First-principles data

Within BEEF-vdW, Sn2NiPd3Sb6 (No. 148) (+1.5% biaxial strain in the (10-10) plane) is found to have a calculated band-gap energy of 0.0 eV.
Xe (No. 225) was studied in r2SCAN+rVV10, where its mean atomic volume equals 57 Å³ per atom.
Within HSE06@PBE, an ultrathin sheet of Sb4S3Se3 (+1% biaxial strain in its plane) (remark: doubtful) is found to have an ionization potential of 5.9 eV.
SrMgNiPdSi2 (P21/m) was studied in HSE (remark: doubtful: it includes the strain energy of another functional's geometry), where its E − E(P2/m ordering) equals 0.419 meV per atom.
Within HSE, TaLuSe4 (No. 13) (at 0.5 GPa) is found to have a mean atomic volume of 24 Å³ per atom.
PtIr8 (No. 139) was studied in PET-OMat-S (machine-learned potential), where its mean atomic volume equals 15 Å³ per atom.
HgPbBaO2Cl2 (No. 8) (on the lattice of BaPbHgO2Br2) was studied in DD-r2SCANH, where its calculated band-gap energy equals 5.1 eV.
Within HSE06+D3(BJ), W3S2Se2Te2 (No. 156) (P3m1 order with 8% unlike pairs) is found to have a calculated band-gap energy of 1.1 eV.
Within GGA-PBEsol, InZn7Ba2 (No. 115) is found to have a mean density of states in a window of roughly ±0.2 eV centred on EF of 0.675 states/eV per atom.
Within rVV10, InPd6V (No. 123) (remark: without LO-TO splitting) is found to have an ω_max(Γ) of 216 cm⁻¹.
LaSb (No. 123) was studied in RPA@r2SCAN, where its ΔE (vs. Pm-3m phase) equals -90.14 meV per atom.
C6H8I4Hg2N2 (No. 2) (at 8 GPa) was studied in PET-OMat-S+D3(BJ) (machine-learned potential), where its mean atomic volume equals 13 Å³ per atom.
Within HISS+SOC, NbNaTe2 (No. 187) is found to have a c13 of 26.31 GPa, a c33 of 97.23 GPa, a c44 of 16.65 GPa, a Hill-averaged Poisson ratio of 0.276, an isotropic aggregate VP of 3.823 km s⁻¹ and a polycrystalline transverse sound velocity of 2.127 km s⁻¹.
Within r2SCAN-L, Lu2CuO4 (I4/mmm) is found to have a mean density of states in a window of roughly ±0.2 eV centred on EF of 0.100 states/eV per atom.
Sn2Te3 (No. 166) was studied in rVV10, where its mean density of states in a window of roughly ±0.2 eV centred on EF equals 0.504 states/eV per atom.
HgMgRb2F6 (No. 225) was studied in GGA-PBEsol (remark: doubtful), where its directionally averaged hole effective mass (harmonic mean) equals 3.897 m_e.